At the DFT (r2SCAN) level, the (110) surface of AgZn4 (I4/m) (8.7 Å film) shows a mean nearest-neighbour distance of 2.618 Å, a film thickness measured between the outermost atomic centers of 7.491 Å and a shortest interatomic contact of 2.606 Å.